{"compound": "monoclinic HfO2", "space_group": "P21/c", "system": "As_O, threefold O site, charge +5, As relaxed off the site, like an interstitial beside a vacancy, no free-carrier scattering, 1e20 defects/cm³, 300 K, relaxation-time approximation", "method": "PBEsol (partly with r²SCAN force constants) + T-matrix and Boltzmann transport", "remark": "the same calculation in r2SCAN missed its lab check on dopants that give free carriers; the defect's scattering is probably a little low; the host's anharmonic force constants fit less well than usual", "cut-off frequency below which phonon modes account for 50% of the lattice heat conduction [THz]": 1.9, "phonon mean free path Λ corresponding to a normalized cumulative thermal conductivity of 50% [nm]": 27}
{"compound": "zinc-blende BP", "space_group": "F-43m", "system": "interstitial Ti, charge +1, 3 unpaired electrons, no free-carrier scattering, 1e20 defects/cm³, 300 K, relaxation-time approximation", "method": "r²SCAN + T-matrix and Boltzmann transport", "remark": "this method missed its lab check on dopants that give free carriers; leaves out scattering by the defect's spin or reorientation", "cut-off frequency below which phonon modes account for 50% of the lattice heat conduction [THz]": 3.4, "phonon mean free path Λ corresponding to a normalized cumulative thermal conductivity of 50% [nm]": 800}
{"compound": "alpha-Ga2O3", "system": "Ni_Ga, charge -1, 2 unpaired electrons, no free-carrier scattering, 1e20 defects/cm³, 300 K, relaxation-time approximation", "method": "r²SCAN + T-matrix and Boltzmann transport", "remark": "this method missed its lab check on dopants that give free carriers; the defect's scattering is probably a little low; leaves out scattering by the defect's spin or reorientation", "cut-off frequency below which phonon modes account for 50% of the lattice heat conduction [THz]": 2.6, "phonon mean free path Λ corresponding to a normalized cumulative thermal conductivity of 50% [nm]": 69}
{"compound": "4H-SiC", "space_group": "P63mc", "system": "La on C's site, 4H polytype, hexagonal (h) C site, charge +2, 1 unpaired electron, La relaxed off the site, no free-carrier scattering, 1e20 defects/cm³, 300 K, relaxation-time approximation", "method": "PBEsol (partly with r²SCAN force constants) + T-matrix and Boltzmann transport", "remark": "the same calculation in r2SCAN missed its lab check on dopants that give free carriers; the defect's scattering is probably a little low; leaves out scattering by the defect's spin or reorientation; from a small supercell, whose images affect the defect strongly; sensitive to a small gap between the defect's levels", "cut-off frequency below which phonon modes account for 50% of the lattice heat conduction [THz]": 4.0, "phonon mean free path Λ corresponding to a normalized cumulative thermal conductivity of 50% [nm]": 120}
{"compound": "AlSb", "space_group": "F-43m", "system": "O on Sb's site, charge +1, O relaxed off the site, no free-carrier scattering, 1e20 defects/cm³, 300 K, relaxation-time approximation", "method": "r²SCAN + T-matrix and Boltzmann transport", "remark": "this method missed its lab check on dopants that give free carriers; the defect's scattering is probably a little low", "cut-off frequency below which phonon modes account for 50% of the lattice heat conduction [THz]": 0.84, "phonon mean free path Λ corresponding to a normalized cumulative thermal conductivity of 50% [nm]": 440}
{"compound": "wurtzite AlN", "space_group": "P63mc", "system": "Fe_Al, charge +2, 3 unpaired electrons, no free-carrier scattering, 1e20 defects/cm³, 300 K, relaxation-time approximation", "method": "r²SCAN + T-matrix and Boltzmann transport", "remark": "this method missed its lab check on dopants that give free carriers; the defect's scattering is probably a little low; leaves out scattering by the defect's spin or reorientation; rough, as its electronic state depends on the k-points; the force constants are rough", "cut-off frequency below which phonon modes account for 50% of the lattice heat conduction [THz]": 3.2, "phonon mean free path Λ corresponding to a normalized cumulative thermal conductivity of 50% [nm]": 310}
{"compound": "BN", "space_group": "F-43m", "system": "interstitial Mo, neutral, 1e20 defects/cm³, 300 K, relaxation-time approximation", "method": "PBEsol (partly with r²SCAN force constants) + T-matrix and Boltzmann transport", "remark": "the same calculation in r2SCAN missed its lab check; from a small supercell, whose images affect the defect strongly", "cut-off frequency below which phonon modes account for 50% of the lattice heat conduction [THz]": 9.9, "phonon mean free path Λ corresponding to a normalized cumulative thermal conductivity of 50% [nm]": 45}
{"compound": "α-Al2O3", "space_group": "R-3c", "system": "interstitial Fe, charge +3, 1 unpaired electron, no free-carrier scattering, 1e20 defects/cm³, 300 K, relaxation-time approximation", "method": "HSE06 (partly with r²SCAN force constants) + T-matrix and Boltzmann transport", "remark": "the same calculation in r2SCAN missed its lab check on dopants that give free carriers; the defect's scattering is probably a little low; leaves out scattering by the defect's spin or reorientation", "cut-off frequency below which phonon modes account for 50% of the lattice heat conduction [THz]": 3.9, "phonon mean free path Λ corresponding to a normalized cumulative thermal conductivity of 50% [nm]": 63}
{"compound": "zinc-blende ZnTe", "system": "C_Te, charge -2, no free-carrier scattering, 1e20 defects/cm³, 300 K, relaxation-time approximation", "method": "HSE06 (partly with r²SCAN force constants) + T-matrix and Boltzmann transport", "remark": "the same calculation in r2SCAN missed its lab check on dopants that give free carriers; the defect's scattering is probably a little low", "cut-off frequency below which phonon modes account for 50% of the lattice heat conduction [THz]": 0.89, "phonon mean free path Λ corresponding to a normalized cumulative thermal conductivity of 50% [nm]": 380}